We ran r2SCAN+U on CoReO4 (Cmmm, orthorhombic) and found that its mh* (∥ c) is 0.66 m0 and its hole mass along the b-axis is 1.2 m0.